Simulation summary

Task: estimate the HISS result for La incorporated on the Al sublattice in α-aluminum(III) oxide (overall spin moment 2 μB when the defect charge is +2, 1 μB when it is +1) (remark: such values missed their lab check).
Answer: vertical luminescence energy for conduction-band electron capture, initial defect charge +2 6.67 eV and Franck-Condon photoionization energy for hole release from charge +2 2.77 eV

Task: estimate the HISS result for an oxygen divacancy in ordered Hf0.5Zr0.5O2 (#7) (Hf2Zr1-coordinated O site (⟨d⟩ 2.11 Å) and Hf2Zr2-coordinated O site (⟨d⟩ 2.19 Å), net magnetization 1 μB at charge -1, 0 μB at charge -2, charge -1 in a metastable form) (remark: one charge is never the lowest (negative U); such values missed their lab check).
Answer: vertical luminescence energy for conduction-band electron capture, initial defect charge -1 0.08 eV and Franck-Condon photoionization energy for electron release from charge -2 1.67 eV

Q: What does HISS give for a Zr vacancy in zircon (ZrSiO4) (overall spin moment 2 μB when the defect charge is +2, 1 μB when it is +1) (remark: such values missed their lab check)?
A: The vertical luminescence energy for conduction-band electron capture, initial defect charge +2 is 4.43 eV and the Franck-Condon photoionization energy for hole release from charge +2 is 2.99 eV.

Q: What does HISS give for As on Si's site next to vanadium (V, which isn't a vacancy) on Si's site in 4H-SiC (P63mc) (on the hexagonal site of Si and the quasi-cubic site of Si, net spin 1 μB at charge +1 and 2 μB at charge 0) (remark: such values missed their lab check)?
A: The vertical luminescence energy for conduction-band electron capture, initial defect charge +1 is 1.71 eV, the Franck-Condon photoionization energy for electron release from charge 0 is 2.56 eV, the classical (Franck-Condon) emission energy for radiative hole capture at charge 0 is 1.12 eV and the Franck-Condon photoionization energy for hole release from charge +1 is 1.97 eV.

Task: estimate the DD-r2SCAN result for a substitutional Pt dopant in diamond (carbon) (overall spin moment 1 μB when the defect charge is +1, 0 μB when it is 0) (remark: the spin is unsure; a lower electronic state was found; such values missed their lab check).
Answer: vertical luminescence energy for conduction-band electron capture, initial defect charge +1 2.61 eV, Franck-Condon photoionization energy for electron release from charge 0 3.31 eV, classical (Franck-Condon) emission energy for radiative hole capture at charge 0 2.28 eV and Franck-Condon photoionization energy for hole release from charge +1 2.97 eV

Task: estimate the r²SCAN result for Mg incorporated on the Al sublattice in aluminium nitride (overall spin moment 1 μB when the defect charge is 0, 0 μB when it is -1) (remark: such energies were too low in their lab check).
Answer: vertical luminescence energy for conduction-band electron capture, initial defect charge 0 4.11 eV and Franck-Condon photoionization energy for hole release from charge 0 0.79 eV

Q: What does HSE06 give for Ir incorporated on the Sn sublattice in rutile tin(IV) oxide (overall spin moment 2 μB when the defect charge is +1, 1 μB when it is 0) (remark: such energies were too low in their lab check)?
A: The vertical luminescence energy for conduction-band electron capture, initial defect charge +1 is 0.45 eV, the Franck-Condon photoionization energy for electron release from charge 0 is 1.81 eV, the classical (Franck-Condon) emission energy for radiative hole capture at charge 0 is 1.05 eV and the Franck-Condon photoionization energy for hole release from charge +1 is 2.41 eV.

Q: What does r²SCAN give for Cd on In's site in bixbyite In2O3 (Ia-3) (on the In site with 6 O neighbours at a mean 2.19 Å, net spin 1 μB at charge 0 and 0 μB at charge -1) (remark: such energies were too low in their lab check)?
A: The vertical luminescence energy for conduction-band electron capture, initial defect charge 0 is 0.58 eV.

Task: estimate the r²SCAN result for Tc on Zr's site in monoclinic ZrO2 (P21/c) (net spin 3 μB at charge 0 and 2 μB at charge -1) (remark: the host also self-traps holes; such energies were too low in their lab check).
Answer: classical (Franck-Condon) emission energy for radiative hole capture at charge -1 2.60 eV and Franck-Condon photoionization energy for hole release from charge 0 4.02 eV

Task: estimate the HISS result for a pair made of Ge incorporated on the Si sublattice and P incorporated on the Si sublattice in β-trisilicon tetranitride (#176) (overall spin moment 0 μB when the defect charge is +1, 1 μB when it is 0) (remark: one charge is never the lowest (negative U); such values missed their lab check).
Answer: vertical luminescence energy for conduction-band electron capture, initial defect charge +1 0.17 eV, Franck-Condon photoionization energy for electron release from charge 0 3.07 eV, classical (Franck-Condon) emission energy for radiative hole capture at charge 0 3.56 eV and Franck-Condon photoionization energy for hole release from charge +1 6.46 eV

Q: What does HISS give for a Ni interstitial defect in monoclinic hafnium(IV) oxide (#14) (overall spin moment 0 μB when the defect charge is +2, 1 μB when it is +1) (remark: a lower electronic state was found; the host also self-traps holes; such values missed their lab check)?
A: The classical (Franck-Condon) emission energy for radiative hole capture at charge +1 is 1.75 eV and the Franck-Condon photoionization energy for hole release from charge +2 is 4.70 eV.

Task: estimate the DD-r2SCAN result for Sc incorporated on the B sublattice in c-boron monoarsenide (overall spin moment 1 μB when the defect charge is +1, 0 μB when it is 0) (remark: it has rearranged away from the named sites; such values missed their lab check).
Answer: vertical luminescence energy for conduction-band electron capture, initial defect charge +1 1.32 eV and Franck-Condon photoionization energy for hole release from charge +1 0.56 eV

Task: estimate the HISS result for a pair made of a substitutional Sb dopant and a substitutional Te dopant in elemental silicon (overall spin moment 0 μB when the defect charge is +3, 1 μB when it is +2) (remark: the pair isn't bound at some charges; such values missed their lab check).
Answer: vertical luminescence energy for conduction-band electron capture, initial defect charge +3 0.96 eV and Franck-Condon photoionization energy for hole release from charge +3 0.45 eV

Q: What does HISS give for Co incorporated on the Al sublattice in rhombohedral perovskite lanthanum aluminium oxide (net spin moment: 0 μB for charge 0, 1 μB for charge -1, metastable defect configuration for charge -1) (remark: a lower electronic state was found; such values missed their lab check)?
A: The vertical luminescence energy for conduction-band electron capture, initial defect charge 0 is 1.20 eV, the Franck-Condon photoionization energy for electron release from charge -1 is 4.12 eV, the classical (Franck-Condon) emission energy for radiative hole capture at charge -1 is 2.04 eV and the Franck-Condon photoionization energy for hole release from charge 0 is 4.95 eV.

Q: What does HSE06 give for F on N's site next to Ge on Ga's site in wurtzite GaN (P63mc) (net spin 1 μB at charge +2 and 0 μB at charge +1) (remark: one charge is never the lowest (negative U); the pair isn't bound at some charges; such energies were too low in their lab check)?
A: The vertical luminescence energy for conduction-band electron capture, initial defect charge +2 is 0.79 eV, the Franck-Condon photoionization energy for electron release from charge +1 is 2.79 eV, the classical (Franck-Condon) emission energy for radiative hole capture at charge +1 is 0.43 eV and the Franck-Condon photoionization energy for hole release from charge +2 is 2.42 eV.

Q: What does r²SCAN give for Rh incorporated on the Ga sublattice in gallium monoarsenide (overall spin moment 2 μB when the defect charge is 0, 3 μB when it is -1) (remark: the spin is unsure; such energies were too low in their lab check)?
A: The vertical luminescence energy for conduction-band electron capture, initial defect charge 0 is 0.26 eV, the Franck-Condon photoionization energy for electron release from charge -1 is 0.49 eV, the classical (Franck-Condon) emission energy for radiative hole capture at charge -1 is 0.46 eV and the Franck-Condon photoionization energy for hole release from charge 0 is 0.69 eV.

Q: What does HISS give for interstitial Te in cadmium(II) telluride (overall spin moment 0 μB when the defect charge is +2, 1 μB when it is +1) (remark: the same atoms are lower as another defect; such values missed their lab check)?
A: The vertical luminescence energy for conduction-band electron capture, initial defect charge +2 is 0.21 eV and the Franck-Condon photoionization energy for hole release from charge +2 is 1.64 eV.

Q: What does DD-r2SCAN give for vanadium incorporated on the Y sublattice in cubic yttrium sesquioxide (#206) (Y site with 6 O ligands, mean bond length 2.28 Å, net spin moment 1 μB when the charge is +3 and 0 μB when it is +2) (remark: such values missed their lab check)?
A: The vertical luminescence energy for conduction-band electron capture, initial defect charge +3 is 4.35 eV.

Q: What does HISS give for Sn on Zn's site in zinc-blende ZnSe (F-43m) (net spin 1 μB at charge +1 and 0 μB at charge 0) (remark: such values missed their lab check)?
A: The vertical luminescence energy for conduction-band electron capture, initial defect charge +1 is 0.64 eV, the Franck-Condon photoionization energy for electron release from charge 0 is 1.57 eV, the classical (Franck-Condon) emission energy for radiative hole capture at charge 0 is 1.29 eV and the Franck-Condon photoionization energy for hole release from charge +1 is 2.23 eV.

Task: estimate the HSE06 result for Hg incorporated on the Ti sublattice in tetragonal strontium titanium trioxide (overall spin moment 0 μB when the defect charge is +2, 1 μB when it is +1) (remark: one charge is never the lowest (negative U); depends on the cell's size; may include a distortion of the host itself; such energies were too low in their lab check).
Answer: vertical luminescence energy for conduction-band electron capture, initial defect charge +2 0.96 eV, Franck-Condon photoionization energy for electron release from charge +1 3.32 eV and Franck-Condon photoionization energy for hole release from charge +2 2.39 eV

Q: What does r²SCAN give for Cl incorporated on the O sublattice in cuprite (red copper oxide) (net spin moment: 1 μB for charge 0, 0 μB for charge -1, metastable defect configuration for charge 0) (remark: it has rearranged away from the named sites; one charge is never the lowest (negative U); such energies were too low in their lab check)?
A: The vertical luminescence energy for conduction-band electron capture, initial defect charge 0 is 0.39 eV, the Franck-Condon photoionization energy for electron release from charge -1 is 0.57 eV, the classical (Franck-Condon) emission energy for radiative hole capture at charge -1 is 0.22 eV and the Franck-Condon photoionization energy for hole release from charge 0 is 0.40 eV.

Task: estimate the DD-r2SCAN result for Pd incorporated on the In sublattice in indium monophosphide (overall spin moment 3 μB when the defect charge is 0, 2 μB when it is -1) (remark: the spin is unsure; such values missed their lab check).
Answer: vertical luminescence energy for conduction-band electron capture, initial defect charge 0 0.57 eV, Franck-Condon photoionization energy for electron release from charge -1 0.90 eV, classical (Franck-Condon) emission energy for radiative hole capture at charge -1 0.58 eV and Franck-Condon photoionization energy for hole release from charge 0 0.91 eV

Q: What does HISS give for a H interstitial defect in gallium monophosphide (net spin moment: 0 μB for charge +1, 1 μB for charge 0, metastable defect configuration for charge +1) (remark: one charge is never the lowest (negative U); such values missed their lab check)?
A: The vertical luminescence energy for conduction-band electron capture, initial defect charge +1 is 0.67 eV, the Franck-Condon photoionization energy for electron release from charge 0 is 1.55 eV, the classical (Franck-Condon) emission energy for radiative hole capture at charge 0 is 0.99 eV and the Franck-Condon photoionization energy for hole release from charge +1 is 1.87 eV.

Task: estimate the DD-r2SCAN result for Co incorporated on the Ti sublattice in anatase titanium(IV) oxide (#141) (net spin moment: 3 μB for charge +2, 2 μB for charge +1, metastable defect configuration for charge +1) (remark: the same atoms are lower as another defect; the spin is unsure; such values missed their lab check).
Answer: vertical luminescence energy for conduction-band electron capture, initial defect charge +2 2.10 eV and Franck-Condon photoionization energy for electron release from charge +1 3.62 eV